r2SCAN+U predicts that FeScO3 (P63/mmc) has a calculated E_g^dir of 2.13 eV.
hybrid DFT (HSE06) predicts that Rh2O3(II)-type aluminium oxide has a calculated E_g^dir of 7.50 eV. Measurements on Al2O3 (α, R-3c) find a band gap of 8.8 eV (direct).
hybrid DFT (HSE06) predicts that Al3V3Si2B2O16 (P1, #1) has a calculated E_g^dir of 2.91 eV, a theoretical density of 4.24 g/cm³ and an E_hull (compound itself excluded from the hull) of 100 meV/atom.
hybrid DFT (HSE06) predicts that Ba2Hg6ScCr3Os4O24 (R-3, #148) has a calculated E_g^dir of 1.79 eV.
r2SCAN+rVV10 predicts that BiGaTiS5 (P21/m, #11) has a calculated E_g^dir of 0.53 eV.
r2SCAN+U gives Gd2Ni2O5 (P21/m, #11) a calculated E_g^dir of 2.96 eV.
hybrid DFT (HSE06) gives Mg3Be4As4Se (R-3m, #166) a calculated E_g^dir of 2.69 eV.
DFT (r2SCAN) predicts that InGa2AlO6 (P-1) has a calculated E_g^dir of 2.91 eV.